Calculated properties

crystal & symmetry & case & method & remark & substitution energy E_sub [eV] \\
\hline
NaC & Immm & Li substituting for Na, 1 in 16 & AM05 & doubtful: it includes the strain energy of another functional's geometry & -0.18 \\
WAl₅ & P6₃22, hexagonal & sodium dopant on a tungsten site, 1-in-8 replacement & DFT (PBEsol) & - & 3.02 \\
δ′-NbN & P63/mmc & Rh substituting for Nb, 1 in 18 & r2SCAN+rVV10 & doubtful: it includes the strain energy of another functional's geometry & 4.02 \\
BaGaP2O8 & P-3 & Ge substituting for P, 1 in 6 & hybrid DFT (HSE06) & - & 6.72 \\
MoN & P3m1, trigonal & cadmium dopant on a molybdenum site, 1-in-18 replacement & GAM & doubtful: it includes the strain energy of another functional's geometry & 1.63 \\
ordered In₀.₂₅Al₀.₇₅P & P4̄m2, tetragonal & gallium dopant on an aluminum site (site 1 of 2), 1-in-12 replacement & DFT-LDA & doubtful: it includes the strain energy of another functional's geometry & 0.46 \\
GeCu₂O₄ & C2/c, monoclinic & sulfur dopant on an oxygen site, 1-in-16 replacement & DFT (r2SCAN) & - & 2.71 \\
ScTiPd₆ & P4/mmm, tetragonal & cobalt dopant on a palladium site (next to 8 Pd and 4 Ti), 1-in-24 replacement & DFT (r2SCAN) & doubtful & 0.68 \\